Simulation summary

Pca2_1 HfO2 with 12.5 cat.% La clustered on adjacent cation sites and compensating V_O on 3.12% of O sites, stress-free Hf28La4O62 supercell, lowest-barrier unconstrained polarization reversal pathway found in 32 f.u.; HSE06 on r²SCAN+rVV10 geometries (remark: the polar phase is strongly distorted); computed band gap (at the transition state): 5.71 eV
non-polar orthorhombic HfO2 (space group Pbcn) doped with 6.25 cat.% Pr and charge-balanced by oxygen vacancies on 1.56% of oxygen sites, fully relaxed Hf30Pr2O63 supercell, one special quasi-random structure; HSE06 on r²SCAN+rVV10 geometries (remark: not checked against measurements; 4f levels left out); computed band gap (counting any defect levels): 4.91 eV
antipolar orthorhombic (Pbca) Hf0.5Zr0.5O2 with Sc on 12.5% of the cation sites and compensating vacancies on 3.12% of the O sites, clamped to the polar phase's (001) plane at +2% biaxial strain, in its own lowest orientation, one quasi-random Hf14Zr14Sc4O62 cell; r2SCAN meta-GGA (remark: not checked against measurements); computed band gap (counting any defect levels): 4.33 eV
polar orthorhombic (Pca21) Hf0.5Zr0.5O2 with Sn on 6.25% of the cation sites, (111) layer, 0% biaxial strain, one quasi-random Hf15Zr15Sn2O64 structure, lowest polarization-inversion path found with no constraint on the path, 32 formula units; HSE06 on r²SCAN+rVV10 geometries; computed band gap (at the transition state): 5.65 eV
antipolar orthorhombic (Pbca) ZrO2 with Sr on 3.12% of the cation sites and Mo on 3.12% of the cation sites, stress-free, one quasi-random Zr30SrMoO64 cell; r2SCAN meta-GGA (remark: not checked against measurements); computed band gap (counting any defect levels): 2.13 eV
perovskite SrZrO3 with 2 Nb for Zr and 1 Sr vacancy in 8 formula units, lowest arrangement found, stress-free, space group P1; DD-PBE0 on r²SCAN+rVV10 geometries (remark: not checked against measurements); computed band gap: 4.95 eV
Be-Ge co-doped wurtzite AlN with 8.33% Be and 8.33% Ge on the cation sites, no applied stress, one quasirandom Al40Be4Ge4N48 supercell, single-domain homogeneous reversal by way of the h-BN-type structure; HSE06 on r²SCAN+rVV10 geometries; computed band gap (at the transition state): 3.74 eV
non-polar orthorhombic (Pbcn) HfO2 with Ca on 3.12% of the cation sites and Ta on 6.25% of the cation sites, stress-free, one quasi-random Hf29Ta2CaO64 cell; DFT-LDA (remark: not checked against measurements); computed band gap (counting any defect levels): 4.25 eV